Compound, Symmetry, Functional, Remark, Energy relative to the composition-weighted average of Sc₂NO and Sc₂NS in their R3̄m forms [meV/atom]
Sc₆N₃S₂O, C2/m, DFT (LDA), doubtful: it includes the strain energy of another functional's geometry, 78.42